Calculated properties

formula & space group & case & functional & remark & energy relative to the P3m1 order with 22% unlike pairs [meV/atom] \\
\hline
ordered MoS$_{0.5}$Te$_{1.5}$ & P$\bar{3}$m1 & ordered P3m1 structure with 14% unlike-atom pairs & LAK & doubtful: it includes the strain energy of another functional's geometry & 3.561 \\